Calculated properties

Compound & Space group & Theory & Total magnetic moment per atom [μB per atom] \\
\hline
Gd$_{3}$Cu$_{2}$AgO$_{6}$ & C2/m, monoclinic & optB88-vdW+U & 1.75 \\